Simulation summary

compound & space group & theory & remark & formation energy from the elements [eV atom⁻¹] \\
\hline
Be1 Si1 Te4 Tl2 & I$\bar{4}$2m & DFT-r2SCAN & - & -0.3 \\
Cu4 Ge2 S1 Se1 Te4 & Cm & optPBE-vdW & doubtful: it includes the strain energy of another functional's geometry & -0.1 \\